First-principles data

compound & system & functional & remark & electric field across the film thickness (negative when opposing the polarisation) [MV/cm] \\
\hline
wurtzite Al$_{0.67}$Sc$_{0.33}$N(0001) capacitor with short-circuited Mo(110) electrodes & 8 cation planes thick, ordered alloy with zigzag chains of the rarer cation, bcc Mo strained to fit the film, abrupt single-domain model, with W in place of the metal of the electrode's first plane at its top interface, polarized toward the top interface & r2SCAN+rVV10 & not checked against measurements & 2.4 \\
short-circuited TiN(111)/Pca2_1-Hf$_{0.5}$Zr$_{0.5}$O$_2$(001)/TiN(111) heterostructure with each electrode terminated by its N plane & 8 cation planes thick, ordered alloy, rock-salt TiN strained to fit the film, abrupt single-domain model, polarization counted from cubic fluorite, with 1/2 H added for each outermost cation at its top interface, polarized toward the top interface & TASK on r2SCAN+rVV10 geometries & not checked against measurements; an electrode reconstructed & 7.5 \\